Calculated properties

## MgZn3S2Se2 (space group #156), neutral S monovacancy (site 2 of 4), supercell size: 64 atoms
HSE06 hybrid DFT results
calculated width of the largest electronic gap close to EF: 2.015 eV
calculated energy of the lowest unoccupied state relative to the highest occupied state: 2.015 eV

## Rb2PtH6 (space group #225), neutral Pt monovacancy, supercell size: 36 atoms
DD-RSH-CAM results
calculated width of the largest electronic gap close to EF: 4.742 eV
calculated energy of the lowest unoccupied state relative to the highest occupied state: 4.742 eV

## NaYTl2Cl6 (space group #148), neutral antisite Tl on the Y sublattice, supercell size: 40 atoms
DFT (PBEsol) results
calculated width of the largest electronic gap close to EF: 2.299 eV
calculated energy of the lowest unoccupied state relative to the highest occupied state: 2.299 eV

## Ca2Al2Se5 (space group #164), P atom occupying a Se lattice site (6-fold site), sublattice concentration 1/20
r²SCAN+D3(BJ) results
remark: doubtful: the moment doesn't fit the electron count, so bands are partly filled on this k-mesh
calculated width of the largest electronic gap close to EF: 0.906 eV
calculated energy of the lowest unoccupied state relative to the highest occupied state: 0.000 eV

## BiSbSeTe2, Br atom occupying a Te lattice site (next to 3 Bi) in a sheet, x_Br = 7.14%
HSE12s results
remark: doubtful: the k-mesh, or the interpolation on it, may be too coarse
calculated width of the largest electronic gap close to EF: 0.887 eV
total magnetic moment per cell: 1 Bohr magnetons

## Mg6CdZnO8 (space group Cmmm)
DD-r²SCANH results
calculated width of the largest electronic gap close to EF: 5.102 eV
calculated energy of the lowest unoccupied state relative to the highest occupied state: 5.102 eV

## 2H-BaNiO3, Br atom occupying an O lattice site, x_Br = 5.56%
HSE06 hybrid DFT results
calculated width of the largest electronic gap close to EF: 1.438 eV
calculated energy of the lowest unoccupied state relative to the highest occupied state: 0.569 eV
total magnetic moment per cell: 1 Bohr magnetons
max. atomic spin moment ms: 0.551 Bohr magnetons

## Mo2S2SeTe (space group #156), As atom occupying a Se lattice site, sublattice concentration 1/4
r²SCAN+rVV10 results
calculated width of the largest electronic gap close to EF: 0.305 eV
calculated energy of the lowest unoccupied state relative to the highest occupied state: 0.000 eV

## Li2In2STe3 (space group #5), Sb atom occupying a Te lattice site (site 1 of 2), sublattice concentration 1/12
HISS results
remark: doubtful
calculated width of the largest electronic gap close to EF: 1.316 eV

## FrK2NbO4 (space group #121), neutral Fr monovacancy, supercell size: 32 atoms
HSE06 hybrid DFT results
calculated width of the largest electronic gap close to EF: 4.952 eV
calculated energy of the lowest unoccupied state relative to the highest occupied state: 0.000 eV
total magnetic moment per cell: 1 Bohr magnetons
max. atomic spin moment ms: 0.115 Bohr magnetons

## YFeF6, Co atom occupying a Fe lattice site in a sheet, x_Co = 25%
HSE12 results
calculated width of the largest electronic gap close to EF: 5.551 eV
calculated energy of the lowest unoccupied state relative to the highest occupied state: 5.551 eV
total magnetic moment per cell: 15 Bohr magnetons
max. atomic spin moment ms: 4.400 Bohr magnetons

## tetragonal SrHfO3 (space group I4/mcm), Ir substituting for Sr, 1 in 6
RS-DDH results
calculated width of the largest electronic gap close to EF: 0.712 eV
calculated energy of the lowest unoccupied state relative to the highest occupied state: 0.000 eV
total magnetic moment per cell: 3 Bohr magnetons
max. atomic spin moment ms: 2.383 Bohr magnetons
observed: undoped SrHfO3 (cubic perovskite, Pm-3m): band gap = 6.1 eV

## Ga7As2Sb5 (space group #119), Te atom occupying a Sb lattice site (site 3 of 3), sublattice concentration 1/10
HSE06 hybrid DFT results
calculated width of the largest electronic gap close to EF: 0.475 eV
calculated energy of the lowest unoccupied state relative to the highest occupied state: 0.000 eV

## Au3VSe4 (space group #215), neutral vanadium monovacancy, supercell size: 32 atoms
DFT (PBEsol) results
calculated width of the largest electronic gap close to EF: 0.473 eV
calculated energy of the lowest unoccupied state relative to the highest occupied state: 0.000 eV

## CaRhF6 (space group #148), Sb atom occupying a Ca lattice site, sublattice concentration 1/4
M08-HX results
remark: doubtful
calculated width of the largest electronic gap close to EF: 1.661 eV
calculated energy of the lowest unoccupied state relative to the highest occupied state: 0.000 eV
total magnetic moment per cell: 1 Bohr magnetons
max. atomic spin moment ms: 0.880 Bohr magnetons

## ScAuO3 (space group #65)
HSE06 hybrid DFT results
calculated width of the largest electronic gap close to EF: 2.352 eV
calculated energy of the lowest unoccupied state relative to the highest occupied state: 2.352 eV

## CdZn5Te6 (space group Cm), Li substituting for Zn (site 4 of 5), 20% Li
DFT (PBEsol) results
calculated width of the largest electronic gap close to EF: 1.116 eV
calculated energy of the lowest unoccupied state relative to the highest occupied state: 0.000 eV

## Bi2Al4O9 (space group Pbam)
LDA+SOC results
calculated width of the largest electronic gap close to EF: 2.727 eV
calculated energy of the lowest unoccupied state relative to the highest occupied state: 2.727 eV

## Na2Ti6O13 (space group #12), neutral O monovacancy (site 1 of 7), supercell size: 42 atoms
DD-PBE0 results
calculated width of the largest electronic gap close to EF: 3.162 eV
calculated energy of the lowest unoccupied state relative to the highest occupied state: 1.613 eV
total magnetic moment per cell: 2 Bohr magnetons
max. atomic spin moment ms: 0.611 Bohr magnetons
observed: undoped Na2Ti6O13 (C2/m): band gap = 3.5 eV (powder)

## Ba2MnO3 (space group #15)
MGGAC results
remark: not the ground state
calculated width of the largest electronic gap close to EF: 1.577 eV
calculated energy of the lowest unoccupied state relative to the highest occupied state: 1.577 eV

## H2Cd2SO6 (space group C2/c)
HSE06 hybrid DFT results
calculated width of the largest electronic gap close to EF: 4.548 eV
calculated energy of the lowest unoccupied state relative to the highest occupied state: 4.548 eV

## ScIn4GaN6 (space group #143)
HSEsol results
calculated width of the largest electronic gap close to EF: 1.854 eV
calculated energy of the lowest unoccupied state relative to the highest occupied state: 1.854 eV

## LiBeN (space group #14), P atom occupying a N lattice site, sublattice concentration 1/16
optB88-vdW results
calculated width of the largest electronic gap close to EF: 2.462 eV
calculated energy of the lowest unoccupied state relative to the highest occupied state: 2.462 eV

## tetradymite-type Bi2Te2Se, C atom occupying a Se lattice site, sublattice concentration 1/7
HSE06+D3(BJ) results
remark: doubtful
calculated width of the largest electronic gap close to EF: 0.534 eV
calculated energy of the lowest unoccupied state relative to the highest occupied state: 0.534 eV
observed: undoped Bi2Te2Se (R-3m): band gap = 0.29 eV (maximum of Bi2Te3-Bi2Se3 solid solutions, near this composition)